Computed values

Compound; Symmetry; System; Functional; Result
FeCoAl2; I4/mmm; (001) surface, ending in FeCo over 2 Al; r²SCAN; work function 4.04 eV
Co2NiIrAl4; R-3m; -; r²SCAN; magnetization M 0.00 μB/atom